Co$_{2}$N [#58] (+2.4% biaxial strain in the (001) plane) was studied in HSE06 (remark: without LO-TO splitting), where its ω$_{max}$(Γ) equals 621 cm-1.
HfTa2WO10 [P4mm] (+5.4% shear strain between [110] and [001]) was studied in CHGNet 0.3.0 (machine-learned potential), where its energy difference ΔE with respect to the unstrained lattice equals 3.525 meV per atom and its shear stress τ equals 1.325 GPa.